DFT results

| Formula | Functional | Remark | 0 K bond dissociation energy [eV] |
|---|---|---|---|
| the gas-phase dissociation MoCl3(NH2) → MoCl3 + NH2 | ωB97M-V//ωB97X-D3(BJ) | not checked against measurements | 3.01 |
| gas-phase dissociation SiF3(OEt) → SiF3 + OEt | r2SCAN-D4//ωB97X-D3(BJ) | not checked against measurements; a structure keeps a stray imaginary mode | 5.04 |
| gas-phase dissociation GaMe3(NHMe2) → GaMe2(NHMe2) + CH3 | PBE0-D3(BJ)//ωB97X-D3(BJ) | not checked against measurements | 3.25 |
| the gas-phase dissociation Ta(iPr)Cl4 → Ta(iPr)Cl3 + Cl | B2GP-PLYP-D3(BJ)//ωB97X-D3(BJ) | not checked against measurements | 3.94 |